Simulation summary

Crystal & System & Method & Remark & Result \\
\hline
amorphous Ga-Zn-O with Ga:Zn = 1:2 & O atom (bonded to 1 Ga and 3 Zn; 2.76 Å from the defect) at interstitial H (charge +1; as a hydroxyl; nearest metals Ga at 2.4 Å, Zn at 2.5 Å, Zn at 2.6 Å, Zn at 2.8 Å and Ga at 2.9 Å) & r2SCAN & such values missed their lab check; a learned potential made the glass; includes a lasting rearrangement of the glass & nuclear quadrupole coupling constant C_Q of ¹⁷O -3.19 MHz; quadrupolar asymmetry parameter η$_{Q}$ 0.17 \\
amorphous In-Zn oxide (In:Zn = 2:1) & O atom (bonded to 3 In and 1 Zn; 3.99 Å from the defect) at two interstitial H from a split H2 (charge 0; as one H on metal and a hydroxyl; the metals nearest to either H are Zn at 1.6 Å, Zn at 2.4 Å, In at 2.5 Å, Zn at 2.6 Å and In at 2.7 Å) & HSE06 on r²SCAN geometries & such values missed their lab check; a learned potential made the glass & nuclear quadrupole coupling constant C_Q of ¹⁷O 2.08 MHz \\
glassy In$_{2}$O$_{3}$ & O atom (bonded to 4 In; 2.78 Å from the defect) at an O vacancy holding one H (charge -1; as H on metal; the missing O was bonded to 4 In; nearest metals In at 1.9 Å, In at 2.2 Å, In at 2.4 Å, In at 2.4 Å and In at 3.4 Å) & HSE06 on r²SCAN geometries & such values missed their lab check; a learned potential made the glass; it may ionize in a larger cell; metals trap two of the electrons, and in HSE06 such forms are almost never as stable as charge +1; includes a lasting rearrangement of the glass & nuclear quadrupole coupling constant C_Q of ¹⁷O 4.63 MHz \\
amorphous In-Ga-O with In:Ga = 1:2 & O atom (bonded to 3 In and 1 Ga; 2.96 Å from the defect) at an O vacancy holding two H (charge 0; as two H on metals; the missing O was bonded to 2 Ga; nearest metals Ga at 1.7 Å, Ga at 1.9 Å, Ga at 2.6 Å, In at 3.4 Å and In at 3.5 Å) & HSE06 on r²SCAN geometries & such values missed their lab check; a learned potential made the glass; includes a lasting rearrangement of the glass & nuclear quadrupole coupling constant C_Q of ¹⁷O 1.64 MHz \\
amorphous In-Ga oxide (In:Ga = 2:1) & O atom (bonded to 1 In and 3 Ga; to 3 Ga without the defect; 3.08 Å from the defect) at an O vacancy (charge 0; the missing O was bonded to 2 In and 2 Ga; nearest metals Ga at 1.6 Å, Ga at 1.7 Å, In at 2.6 Å, In at 2.8 Å and Ga at 3.4 Å) & r2SCAN & such values missed their lab check; a learned potential made the glass; includes a lasting rearrangement of the glass & nuclear quadrupole coupling constant C_Q of ¹⁷O 2.40 MHz; quadrupolar asymmetry parameter η$_{Q}$ 0.37 \\
amorphous In-Zn-O with In:Zn = 1:3 & O atom (bonded to 2 In and 1 Zn; 3.79 Å from the defect) at interstitial H (charge -1; as a hydroxyl; nearest metals Zn at 2.5 Å, Zn at 2.6 Å, Zn at 2.7 Å, Zn at 2.7 Å and In at 2.9 Å) & HSE06 on r²SCAN geometries & such values missed their lab check; a learned potential made the glass; it may ionize in a larger cell; metals trap two of the electrons, and in HSE06 such forms are almost never as stable as charge +1; includes a lasting rearrangement of the glass & nuclear quadrupole coupling constant C_Q of ¹⁷O 4.93 MHz \\
amorphous In-Zn-O with In:Zn = 5:1 & O atom (bonded to 3 In and 1 Zn; 3.62 Å from the defect) at interstitial H (charge -1; as a hydroxyl; nearest metals Zn at 2.5 Å, Zn at 2.6 Å, In at 2.7 Å, In at 2.7 Å and In at 2.8 Å) & LAK on r²SCAN geometries & such values missed their lab check; a learned potential made the glass; it may ionize in a larger cell; metals trap two of the electrons, and in HSE06 such forms are almost never as stable as charge +1; the sign means little, as η is near 1 & nuclear quadrupole coupling constant C_Q of ¹⁷O 2.49 MHz \\
amorphous In-Ga-O with In:Ga = 1:1 & O atom (bonded to 1 In and 3 Ga at 1.97 to 2.16 Å), no defects, quench #5 & HSE06 on r²SCAN geometries & such values missed their lab check; a learned potential made the glass & nuclear quadrupole coupling constant C_Q of ¹⁷O 1.81 MHz \\